tetragonal PbTiO₃(001) film (space group P4mm) between two short-circuited SrO-terminated SrRuO₃(001) electrodes, t_FE = 17 cation layers, TiO₂-terminated, film strain ε_xx = ε_yy = -2%, cubic perovskite SrRuO₃ strained to the FE lattice, sharp interfaces, single domain, layer index starting at the interface at the tail of P
functional: r2SCAN+rVV10
remark: not checked against measurements
out-of-plane polar shift between the cation and anion sublattices at cation layer 13: 0.30 Å
out-of-plane polar shift between the cation and anion sublattices at cation layer 14: 0.34 Å
out-of-plane polar shift between the cation and anion sublattices at cation layer 15: 0.29 Å
out-of-plane polar shift between the cation and anion sublattices at cation layer 16: 0.32 Å
out-of-plane polar shift between the cation and anion sublattices at cation layer 17: 0.24 Å

AlN(10-10) passivated with one NH₂ group on every outermost Al and one H atom on every outermost N, band of the N-H stretch of NH bonded to Al and Hf (one mode per cell) at the reacting site after the step N-H* + Hf(NEtMe)4 → N-Hf(NEtMe)3* + HNEtMe, supercell cross-section 0.9 nm²
functional: rev-vdW-DF2
remark: not checked against measurements; the product may have lower forms
per-cell infrared absorption intensity for light polarized normal to the surface: 0.7 km/mol